At the rev-vdW-DF2 level, Sn2SeTe3 (P3m1, trigonal) shows a ΔEf of -0.09 eV/atom.

At the rSCAN level, W4Mo2Ir3Ag3 (Pm, monoclinic) shows a ΔEf of 0.25 eV/atom.

According to GGA-PBE, PbCaTi2O6 (Pmm2) (remark: doubtful: it includes the strain energy of another functional's geometry) has a ΔEf of -2.73 eV/atom.

At the GGA-PBE level, BaCaRu2O6 (I-42m, tetragonal) shows a ΔEf of -1.75 eV/atom.

According to GGA-PBEsol, cubic PZO (Pm-3m, cubic) has a ΔEf of -2.52 eV/atom.

According to rev-vdW-DF2, SnZr2MoS8 (P3m1, trigonal) has a ΔEf of -1.11 eV/atom.

According to r²SCAN, Pb2CGe (R3m, rhombohedral) (remark: doubtful: it includes the strain energy of another functional's geometry) has a ΔEf of 0.96 eV/atom.

At the vdW-DF level, MoSTe (P63mc, hexagonal) shows a ΔEf of -0.53 eV/atom.

According to GGA-PBE, ZrTiGe2 (P4/mmm) has a ΔEf of -0.57 eV/atom.

According to SevenNet-0 (machine-learned potential), TiHf3C3N (R3m, rhombohedral) has a ΔEf of -1.19 eV/atom.

According to PBE+U, RbKMn2F10 (Pmc21, orthorhombic) has a ΔEf of -2.77 eV/atom.

According to PBE+U, In2Cr2O7 (R-3m) has a ΔEf of -1.93 eV/atom.

At the MACE-MPA-0 (machine-learned potential) level, Pb4Ge2Se4TeS (Amm2, orthorhombic) shows a ΔEf of -0.37 eV/atom.

At the PBE+rVV10L level, P4As (I4/mmm) shows a ΔEf of 0.36 eV/atom.

According to DFT-LDA, Ta3NbS8 (Imm2, orthorhombic) has a ΔEf of -1.42 eV/atom.

At the GGA-PBEsol level, WMoCo6 (P-6m2, hexagonal) shows a ΔEf of -0.12 eV/atom.